Simulation summary

r²SCAN predicts that the (10-2) surface of LiGd2RuO6 (P21/c) (remark: may be polar) has a surface energy σ of 1.3 J/m2.
r2SCAN+rVV10 predicts that a (110)-oriented Zr3Cu2O surface (P4132) has a surface energy σ of 1.9 J/m2.
r²SCAN predicts that a (0001)-oriented Sc8N5 surface (R-3m) has a surface energy σ of 1.5 J/m2.
r²SCAN gives the (010) surface of Ca2La2O5 (Cmce) a surface energy σ of 1.1 J/m2.
r²SCAN gives the (02-21) surface of CaMg3Bi3 (R3c) (remark: perhaps lowered by a distortion) a surface energy σ of 0.4 J/m2.
r2SCAN+rVV10 gives a (101)-oriented Al2CTe surface (I-42d) a surface energy σ of 1.2 J/m2.
r²SCAN predicts that a (100)-oriented chalcopyrite MgSnAs2 surface has a surface energy σ of 0.7 J/m2.
r²SCAN gives a (101)-oriented Ag2MnGeS4 surface (I-4) a surface energy σ of 0.5 J/m2.